## homogeneous gas reaction Ga(C$_2$H$_5$)$_3$ + CH$_3$ → Ga(C$_2$H$_4$)(C$_2$H$_5$)$_2$ + CH$_4$ (abstraction route)
PBE0-D3(BJ)//ωB97X-D3(BJ) results
remark: the same calculation in ωB97M-V missed its lab check on activation energies
activation enthalpy ΔH‡ at 298 K for the doublet pathway from isolated reactants: 30.1 kJ/mol

## gas-phase silylation Ti(N(CH3)2)2Cl2 + Si2H6 → Ti(N(CH3)2)(SiH3)Cl2 + SiH3N(CH3)2
transition-state theory with Eckart tunneling on PBE0-D3(BJ)//ωB97X-D3(BJ) results
remark: not checked against measurements
log10(k$_∞$/cm³ molecule⁻¹ s⁻¹) at 100 °C: -30.6
log10(k$_∞$/cm³ molecule⁻¹ s⁻¹) at 200 °C: -27.6
log10(k$_∞$/cm³ molecule⁻¹ s⁻¹) at 300 °C: -25.6
log10(k$_∞$/cm³ molecule⁻¹ s⁻¹) at 400 °C: -24.1

## silicon, pair made of a substitutional antimony impurity and a substitutional sulfur impurity, total spin moment of 0 μB in the +1 charge state and 1 μB in the 0 charge state
r2SCAN results
remark: it has rearranged away from the named sites; depends on the cell's size
configuration coordinate displacement ΔQ for the +1/0 transition: 0.51 amu^½ Å
maximum ionic displacement between the +1 and 0 charge states: 0.06 Å

## gaseous Co(MeCp)(chd)⁻, doublet, anion of: (1,3-cyclohexadiene)(methylcyclopentadienyl)cobalt
r²SCAN-D4//ωB97X-D3(BJ) results
change in electronic energy from doublet to quartet: 0.61 eV

## [Ce(SO$_4$)(OH)(H$_2$O)$_7$]⁺(aq), tricapped trigonal prismatic, singlet, ligand bound by 1 sulfuryl O; ligand, in any protonation state: sulfate
B3LYP-D4/C-PCM with 12 explicit outer waters results
average Ce–O bond length to the ligand's sulfuryl O atoms: 2.305 Å
⟨r(Ce–O$_{OH}$)⟩: 2.129 Å
d$_{avg}$(Ce–OH₂): 2.541 Å
hydrogen-bond number N$_{HB}$ (donor: solute, acceptor: outer waters): 12
number of hydrogen bonds donated to the solute by outer-shell water molecules: 7

## zinc-blende Si$_{0.5}$Ge$_{0.5}$, pair made of a silicon vacancy defect and antimony at the silicon position, atomically ordered alloy, net magnetization 0 μB/cell (q = +1), 1 μB/cell (q = 0)
DD-r²SCAN results
remark: the same atoms are lower as another defect; the spin is unsure; such values missed their lab check
free-to-bound emission linewidth at 0 K (electron capture in charge state +1): 0.09 eV
emission FWHM at 0 K for hole capture in charge state 0: 0.07 eV

## amorphous Ga2O3, Ga atom (bonded to 3 O and 1 H; to 4 O without the defect; 1.71 Å from the defect) at an O vacancy holding one H (charge +1; as H on metal; the missing O was bonded to 3 Ga; nearest metals Ga at 1.9 Å, Ga at 1.9 Å, Ga at 2.2 Å, Ga at 3.2 Å and Ga at 3.4 Å)
r2SCAN results
remark: such values missed their lab check; a learned potential made the glass
⁷¹Ga quadrupole coupling constant (C_Q): 19.0 MHz
asymmetry η$_Q$ of the quadrupole coupling tensor: 0.51

## GaN(0001) partially Cl-terminated, 3 Cl to every 4 top-layer Ga, one impact of a neutral 5 eV H atom, along the surface normal, aiming point 0.1 Å from the uppermost Ga atom, trajectory missing Cl 1.8 Å above the top by 1.78 Å and Cl 1.8 Å above the top by 1.85 Å, 0 K slab, depth d > 0 below the host's highest atom, d < 0 above it
r²SCAN molecular dynamics results
remark: one trajectory, not a mean
instantaneous penetration depth of the projectile at 11.8 fs: -1.05 Å
instantaneous penetration depth of the projectile at 14.4 fs: -1.64 Å
instantaneous penetration depth of the projectile at 18.7 fs: -2.79 Å
instantaneous penetration depth of the projectile at 20.9 fs: -3.36 Å
instantaneous penetration depth of the projectile at 23 fs: -3.94 Å
instantaneous penetration depth of the projectile at 27.2 fs: -5.10 Å

## gas-phase dissociative electron attachment e⁻ + SiMe3(NEtMe) → SiMe3⁻ + NEtMe
CCSD(T)//ωB97X-D3(BJ) results
remark: not checked against measurements
thermodynamic threshold (T = 0 K): 3.18 eV

## clean Pt(111) surface, C atom (in C2H4; bonded to 2 H and C, and to Pt of the surface; one of 2 alike) of the adsorbed product of the step Et* → CH2=CH2* + H* (earlier: Et is adsorbed alone), adsorbed at an areal density of 0.94/nm²
RPBE ΔSCF on r²SCAN+rVV10 geometries results
remark: not checked against measurements; the program warned about the relaxation's electronic state; the product may have lower forms
C 1s binding energy shift with respect to C bound to 3 H and another C in gaseous C$_2$H$_6$ (adsorbate-free surface's work function added): -1.80 eV

## silanol-terminated alpha-cristobalite SiO$_2$ (101) surface, 4.9 OH nm⁻², all single silanols, etch step (*O)SiF3 + HF(g) + NH3(g) → *OH + NH3(g) + SiF4(g) (HF breaking the last Si-O back bond, with NH3 as the proton's relay; once the site has reacted with 2 HF), in-plane supercell area: 1.63 nm2
r²SCAN+rVV10 results
remark: not checked against measurements; a proton is already shared or passed in the adsorbed state
total binding energy of the two co-adsorbed molecules before reaction (negative if bound): -1.95 eV

## ordered In$_{0.25}$Al$_{0.75}$As (#215), zinc interstitial, ordered phase of the alloy, optimal growth conditions for incorporation, Zn chemical potential 0 eV relative to its elemental reference
r²SCAN with HSE06 band edges results
remark: a lower state may be missing; not checked against measurements
ΔE$_f$(q = +2) with the Fermi energy at the VBM: -0.09 eV
ΔE$_f$(q = +1) with the Fermi energy at the VBM: 1.36 eV
ΔE$_f$(q = 0) with the Fermi energy at the VBM: 2.55 eV
formation energy ΔE$_f$ with the Fermi level at the center of the bandgap: 2.06 eV